Simulation summary

| compound | symmetry | system | method | shortest sulfur-copper distance [Å] | off-centre shift of sulfur relative to its lattice site [Å] |
|---|---|---|---|---|---|
| Cu | Fm-3m | W_Cu–S_Cu defect pair, 108-site supercell, 3.96 Å apart, on lattice sites 3.57 Å apart, sharing no host neighbours | r2SCAN | 2.37 | 0.33 |